Calculated properties

magnesium zinc selenide (MgZnSe2) [P4/mmm, tetragonal] / DFT (LDA) (remark: doubtful: it includes the strain energy of another functional's geometry) / energy of mixing from MgSe and ZnSe in the Fm-3m structure 17.89 meV/atom